First-principles data

monoclinic hafnium oxide, yttrium–niobium defect pair (Y_Hf–Nb_Hf), charge -1, spin 1/2, about C1 symmetry, nucleus: O with 1 Hf at 2.01 Å, 1 Nb at 2.02 Å and 1 Y at 2.27 Å, 2.02 Å from the atom with the most spin | r²SCAN on HSE06 geometries (remark: in a test radical the isotropic part was over 25% off the all-electron value) | a_iso(¹⁷O): -0.62 MHz | axial component of the ¹⁷O hyperfine tensor, (A∥ − A_iso)/2: -4.51 MHz